First-principles data

| compound | case | method | remark | result |
|---|---|---|---|---|
| CH3CH2I(ads) → CH3CHI(ads) + H(ads) on Ir(111) at a CO precoverage of 7.8 nm⁻² | 1.03 nm² cell | harmonic transition-state theory on r2SCAN+rVV10//rev-vdW-DF2 | the same calculation in rev-vdW-DF2 missed its lab check on clean surfaces' barriers; the layer rearranges into a higher form than its reference, and a lower one may exist; the barrier may be too high, as the path starts above the reactants' lowest state | log10(k_f/s⁻¹) at 200 °C -2.2; log10(k_f/s⁻¹) at 300 °C 0.4; log10(k_f/s⁻¹) at 400 °C 2.2 |
| MoF6(a) → MoF5(a) + F(a) on the Mo(321) surface with a preadsorbed boron density of 16.2 atoms/nm² | 1.11 nm² cell | harmonic transition-state theory on optB88-vdW//rev-vdW-DF2 | the same calculation in rev-vdW-DF2 missed its lab check on clean surfaces' barriers; the surface itself rearranges; the search may have missed a lower arrangement of the layer; DFT didn't follow the whole path; may be too fast, as any rise to the separated fragments isn't counted | log10(k_f/s⁻¹) at 200 °C 1.1; log10(k_f/s⁻¹) at 300 °C 3.0; log10(k_f/s⁻¹) at 400 °C 4.3; log10 of the reaction probability per gas-surface collision at 300 °C 0.0 |
| dissociation step *RhCl(PF3)2 → *RhCl(PF3) + *PF3 on Zn/Rh(111) with 15.9 Zn atoms per nm² already on the surface | 1.57 nm² cell | harmonic transition-state theory on optB88-vdW//rev-vdW-DF2 | the same calculation in rev-vdW-DF2 missed its lab check on clean surfaces' barriers; it may split as it lands; no saddle was found on the path; may be too fast, as any rise to the separated fragments isn't counted | log10(k_f/s⁻¹) at 200 °C 2.1; log10(k_f/s⁻¹) at 300 °C 4.5; log10(k_f/s⁻¹) at 400 °C 6.1 |
| CH3OH(ads) → CH3O(ads) + H(ads) on Ru(0001) at a CH3 precoverage of 5.9 nm⁻² | 1.02 nm² cell | harmonic transition-state theory on r2SCAN+rVV10//rev-vdW-DF2 | the same calculation in rev-vdW-DF2 missed its lab check on clean surfaces' barriers | log10(k_f/s⁻¹) at 200 °C 8.5; log10(k_f/s⁻¹) at 300 °C 9.3; log10(k_f/s⁻¹) at 400 °C 9.9; common logarithm of the rate constant of the back reaction in s⁻¹ per site, at 300 °C and unit coverages 3.8 |
| surface reaction Ni(CH3N(CH3)CH2CHN(CH3)CH3)(ads) → Ni(ads) + CH3N(CH3)CH2CHN(CH3)CH3(ads) on NiAl(100) (Al termination) | - | harmonic transition-state theory on rev-vdW-DF2 | this method missed its lab check on barriers | log10(k_f/s⁻¹) at 200 °C -0.2; log10(k_f/s⁻¹) at 300 °C 2.0; log10(k_f/s⁻¹) at 400 °C 3.6; common logarithm of the rate constant of the back reaction in s⁻¹ per site, at 300 °C and unit coverages 2.5 |